Computed values

1. wurtzite AlN, Cr-for-Al substitution, charge -1, spin 2, about C3v symmetry, nucleus: Al with 4 N at 1.85 to 1.91 Å, 3.08 Å from the atom with the most spin, mean of 3 alike: DD-PBE0 on HSE06 geometries (remark: the isotropic part lacks core polarization) isotropic hyperfine parameter a for ²⁷Al 2.27 MHz, ²⁷Al dipolar hyperfine coupling b (A_∥ = a_iso + 2b) 0.67 MHz